At the rev-vdW-DF2 level, SnSr₂I₆ [R3̄m] (under an applied pressure of 2 GPa) shows an average volume per atom of 39 A^3/atom.
At the HSE06+D3 level, AlGa₃TeSe₃ [P3m1] (ε_biax = +0.5% in the (0001) plane) shows an ε_⊥ (normal to the (0001) plane) of -0.363 %.
At the HSE06@PBE level, mercurous sulfate [P2/c] ([010] axis strained uniaxially by -2.4%) shows a calculated minimum direct band gap of 4.067 eV.
According to DFT (PBEsol), Ti₂SiGe [Pmc2₁] has a lattice parameter a of 3.676 Å, a unit-cell parameter b of 5.024 Å, a lattice parameter c of 6.535 Å, a density ρ of 5.405 g/cm3 and a mean distance to the closest neighbouring atom of 2.512 Å.
According to HSE06 hybrid DFT, CuThPO [P4/nmm] has a calculated band gap of 0.0 eV.
According to HISS, C₁₀H₁₀Br₂N₂ [P1̄] (under an applied pressure of 2 GPa) (remark: doubtful) has a m_h* (harmonic average over directions) of 2.352 m_0.
According to SevenNet-0 (machine-learned potential), Lu₃O [P6₃/mcm] (constrained to the Sc₃O lattice) has a Voigt–Reuss–Hill shear modulus of 30.96 GPa, a Hill-averaged Young's modulus of 87.55 GPa, an elastic stiffness c11 of 212.1 GPa, an elastic stiffness c12 of 103.4 GPa, an elastic stiffness c13 of 172.4 GPa and an elastic stiffness c33 of 331.4 GPa.
At the HSE06 hybrid DFT level, CdPrRbSe₃ [Cmcm] (remark: doubtful) shows a calculated band gap of 2.9 eV.
According to DFT (PBEsol), Ti₂FeS₄ [F4̄3m] ((111) in-plane biaxial strain of +3%, no out-of-plane cell relaxation) has a mean distance to the closest neighbouring atom of 2.314 Å, a min. S–1NN distance of 2.239 Å and a longest S–neighbour distance in the first coordination sphere of 2.483 Å.
According to HSE06 hybrid DFT, Sc₂CsRbS₄ [P6̄m2] has a density ρ of 3.615 g/cm3, a mean distance to the closest neighbouring atom of 2.805 Å, a lattice parameter a of 3.865 Å, a lattice parameter c of 15.50 Å and a mean Cs-site bond distance (CN = 6) of 3.416 Å.
According to r2SCAN meta-GGA, Cr₂Nb₃ [I4/mmm] has a formation energy per atom of 0.2 eV/atom.
At the DFT (PBEsol) level, CuCo₃LuC [P6/mmm] shows a DOS near E_F (about ±0.4 eV) of 0.983 states/eV per atom.